According to r2SCAN, a stack with a mixed oxide of beryllium (75%) and aluminum (25%) between amorphous SiO2 and amorphous HfO2 (remark: a learned potential made the glass) has a ΔV_T of 0.240 V, a change in thickness on adding the layer of 1.37 Å and an energy per cation relative to the crystalline oxide of 0.480 eV. According to r²SCAN+rVV10, a SrTiO3(100) (Pm-3m)/AlNbO4(001) (C2/m) junction has a work per unit area to separate the interface into two free surfaces of 1.76 J m⁻², a shortest interatomic distance across the interface of 1.97 Å and an interfacial dipole of -0.653 eV.